Ba3Sr5Si16 [Pm] by r2SCAN+D3(BJ) -> orientationally averaged effective hole mass (harmonic average) 0.484 m_0